Calculated properties

With HSE06, we obtain for hexagonal CuPtLa$_{2}$Ge$_{2}$ [P$\bar{6}$m2] an elastic stiffness c33 of 118.6 GPa, an elastic stiffness c44 of 40.89 GPa, a ν$_{VRH}$ of 0.300, a longitudinal acoustic velocity (polycrystalline average) of 4.160 km s⁻¹, a polycrystalline transverse sound velocity of 2.225 km s⁻¹ and a Debye temperature Θ$_{D}$ from the average sound velocity of 261.1 K.

With HSE06, we obtain for tetragonal NiAu$_{5}$ [P4/mmm] an elastic stiffness c33 of 173.1 GPa, an elastic stiffness c44 of 46.95 GPa, a ν$_{VRH}$ of 0.399, a longitudinal acoustic velocity (polycrystalline average) of 3.343 km s⁻¹, a polycrystalline transverse sound velocity of 1.372 km s⁻¹ and a Debye temperature Θ$_{D}$ from the average sound velocity of 182.2 K.

Calculations on KInS2 [R3m] with r2SCAN yield an elastic stiffness c33 of 94.01 GPa, an elastic stiffness c44 of 23.18 GPa, a ν$_{VRH}$ of 0.276, a longitudinal acoustic velocity (polycrystalline average) of 4.737 km s⁻¹, a polycrystalline transverse sound velocity of 2.635 km s⁻¹ and a Debye temperature Θ$_{D}$ from the average sound velocity of 302.6 K.

Calculations on tetragonal Pt$_{2}$LaMg$_{2}$ [I4/mmm] with PBEsol yield an elastic stiffness c33 of 153.5 GPa, an elastic stiffness c44 of 15.49 GPa, an orientationally averaged unscreened plasma frequency of 4.841 eV, a bare in-plane plasma frequency ω$_{p}$,ab of 4.507 eV, a c-axis Drude plasma frequency of 5.449 eV and a direction-averaged resistivity scaling figure of merit (ρ$_{0λ}$) of 14.48 10⁻¹⁶ Ω m².

Calculations on tetragonal Al$_{2}$Pt$_{3}$Mo [P4/mmm] with BEEF-vdW yield an elastic stiffness c33 of 274.7 GPa, an elastic stiffness c44 of 91.34 GPa, a ν$_{VRH}$ of 0.337, a longitudinal acoustic velocity (polycrystalline average) of 4.734 km s⁻¹, a polycrystalline transverse sound velocity of 2.347 km s⁻¹ and a Debye temperature Θ$_{D}$ from the average sound velocity of 317.9 K.

With optB88-vdW, we obtain for trigonal CdSbP [P3m1] an elastic stiffness c33 of 55.16 GPa, an elastic stiffness c44 of 19.24 GPa, a ν$_{VRH}$ of 0.294, a longitudinal acoustic velocity (polycrystalline average) of 3.271 km s⁻¹, a polycrystalline transverse sound velocity of 1.768 km s⁻¹ and a Debye temperature Θ$_{D}$ from the average sound velocity of 201.1 K.

With WC, we obtain for ScGaAl2N4 [P-42m] an elastic stiffness c33 of 248.2 GPa, an elastic stiffness c44 of 108.3 GPa, a ν$_{VRH}$ of 0.318, a longitudinal acoustic velocity (polycrystalline average) of 8.466 km s⁻¹, a polycrystalline transverse sound velocity of 4.370 km s⁻¹ and a Debye temperature Θ$_{D}$ from the average sound velocity of 641.2 K.

With PBEsol, we obtain for SrAuSn [P4/nmm] an elastic stiffness c33 of 74.35 GPa, an elastic stiffness c44 of 14.50 GPa, an orientationally averaged unscreened plasma frequency of 3.956 eV, a bare in-plane plasma frequency ω$_{p}$,ab of 4.638 eV, a c-axis Drude plasma frequency of 1.979 eV and a direction-averaged resistivity scaling figure of merit (ρ$_{0λ}$) of 17.78 10⁻¹⁶ Ω m².

Calculations on beta-beryllia with r2SCAN yield an elastic stiffness c33 of 482.4 GPa, an elastic stiffness c44 of 139.0 GPa, a ν$_{VRH}$ of 0.229, a longitudinal acoustic velocity (polycrystalline average) of 11.62 km s⁻¹, a polycrystalline transverse sound velocity of 6.894 km s⁻¹ and a Debye temperature Θ$_{D}$ from the average sound velocity of 1180 K. When BeO (P63mc) is measured, the Poisson's ratio is 0.26 (ceramic), the longitudinal speed of sound is 11.5 km/s (density 2.84 g/cm3, not fully dense) and the Debye temperature is 1173 K. When BeO (wurtzite, P63mc) is measured, the transverse speed of sound is 7.279 km/s (298 K, Hill average from single-crystal constants, ultrasonic pulse).

With HISS, we obtain for tetragonal Al$_{2}$ZnNi$_{3}$ [P4/mmm] an elastic stiffness c33 of 238.4 GPa, an elastic stiffness c44 of 123.5 GPa and a ν$_{VRH}$ of 0.298.

With PBEsol, we obtain for tetragonal PbAlHf$_{4}$ [I422] an elastic stiffness c33 of 232.5 GPa, an elastic stiffness c44 of 85.68 GPa, a ν$_{VRH}$ of 0.265, a longitudinal acoustic velocity (polycrystalline average) of 4.076 km s⁻¹, a polycrystalline transverse sound velocity of 2.306 km s⁻¹ and a Debye temperature Θ$_{D}$ from the average sound velocity of 276.4 K.

With HSE06, we obtain for rhombohedral GaPtMg$_{2}$O$_{6}$ [R3] an elastic stiffness c33 of 291.2 GPa, an elastic stiffness c44 of 85.23 GPa, a ν$_{VRH}$ of 0.320, a longitudinal acoustic velocity (polycrystalline average) of 6.739 km s⁻¹, a polycrystalline transverse sound velocity of 3.470 km s⁻¹ and a Debye temperature Θ$_{D}$ from the average sound velocity of 534.6 K.